Calculated properties

germanium(IV) oxide (GeO2) (C2/c, monoclinic) was studied in GLLB-SC (remark: doubtful), where its harmonic average of the effective mass of holes over crystal directions equals 4.839 m_e.
Mg5ZnO6 (C2/m) was studied in revPBE+D3(BJ), where its average electron effective mass equals 0.33 m_e.
Within EAM (force field), Pd3Ag (I4/mmm) is found to have a frequency of the lowest Γ-point optical mode (negative values denote imaginary frequencies) of 127.5 1/cm.
Within PBE, 4H-carborundum (-0.75% (0001) biaxial strain) is found to have a computed direct band gap of 3.315 eV. When unstrained SiC (cubic, F-43m) is measured, the smallest direct gap is 6.0 eV (300 K).
Li4Hf2SiGeO10 (P-4m2) was studied in HSEsol, where its computed E_gap equals 6.42 eV.
Within MS2, hafnium(IV) oxide (HfO2) (Pca21, orthorhombic) (remark: doubtful: it includes the strain energy of another functional's geometry) is found to have an E_form of -3.69 eV/atom. When HfO2 (phase not stated) is measured, the formation enthalpy is -3.78 eV/atom.
Within PBEsol, Ni3Cu3Sn2 (Amm2) (-1.5% biaxial strain in the (001) plane) is found to have a V/N of 12.9 Å^3/atom.
Within PBE, Sn5Si9 (R3m) (on the lattice of Ge5Si9) is found to have a N(E) within ~0.4 eV of E_F of 0.168 states/eV per atom.
Within PBE, Zr3CN2 (P-3m1, trigonal) (remark: doubtful) is found to have a V/N of 12.5 Å^3/atom.
Cu2AgCo (Cmmm, orthorhombic) was studied in MACE-MPA-0 (machine-learned potential), where its bulk modulus equals 131 GPa.
CrYB3C (Pbam, orthorhombic) was studied in PBE, where its magnetization M equals 0.00 μ_B/atom.
Within rev-vdW-DF2, NiFeBr4 (C2/m, monoclinic) (constrained to the FeNiCl4 lattice) is found to have an avg. NN distance r_NN of 2.482 Å and a ⟨d_NN⟩ (Br site, 3-fold coordination) of 2.497 Å.